Simulation summary

Task: estimate the r²SCAN result for K2Mg(H2P2O7)2·2H2O [P-1].
Answer: occupation n_2p per O atom 5.1 and centroid of the occupied O 2p PDOS (E_VBM = 0) -2.71 eV